DFT results

## Sc3C2Sb (P63/mmc), neutral Sb vacancy, 36-atom cell
HISS results
remark: doubtful: the average over energy may be far from the value at the Fermi level itself, and can even change the other way
average DOS within approximately ±0.4 eV of the Fermi level: 0.393 states/eV per atom

## Hf2SrN3 (C2/m), substitutional F impurity at the N site (4-fold site), site fraction 1/15
r²SCAN results
lattice parameter a: 5.673 Å
length of lattice vector b: 11.22 Å
c-axis lattice parameter: 3.575 Å
mean distance between the dopant and its 4 nearest neighbours: 2.399 Å
lattice volume change on a per-atom basis: 0.709 %

## TiV3O8 (Pm), neutral V vacancy (site 1 of 3), 24-atom cell
r²SCAN results
mean radial displacement of the defect's first coordination shell (positive outward): 0.223 Å
maximum host-atom displacement: 0.430 Å

## Ir4W3V (Imm2)
GGA-PBEsol results
enthalpy of formation: -0.2 eV atom⁻¹

## CuSr2Ba2 (P4/mmm), neutral Sr self-interstitial, 30-atom supercell, referenced to the pure elements
r2SCAN+SOC results
remark: doubtful: the cell, or its vacuum, may be too small for this result
energy of formation: 0.8 eV

## IrBaSO (P2_1/m)
HISS results
average DOS within approximately ±0.4 eV of the Fermi level: 0.291 states/eV per atom

## TaPtSe2Te2 (P-3m1), As substituting for Se, 1 in 8
BEEF-vdW results
average DOS within approximately ±0.4 eV of the Fermi level: 0.428 states/eV per atom

## Al2InNAs2, (11-20)-cut slab, ~8 Å thick, indexed on the ordered crystal's axes
PBEsol+D3(BJ)-ATM+SOC results
ionisation energy: 5.3 eV

## SnMn4O8 (C2/m)
PBEsol+DMFT results
remark: not the ground state
largest paramagnetic-state d-shell local moment at long times: 3.916 Bohr magnetons
largest instantaneous d-shell moment m_inst: 3.994 Bohr magnetons

## Pb4Sr2TeSe5 (C2/m)
HSE results
volume: 31 Å^3/atom

## Pb3Li8 (C2/m), (110) surface plane, film thickness 12.1 Å
r²SCAN results
average DOS within approximately ±0.2 eV of the Fermi level: 0.247 states/eV per atom

## Ir3Nb2Mg (P4/mmm), (110) surface plane, film thickness 4.1 Å
r²SCAN results
surface energy per unit area: 2.1 J/m²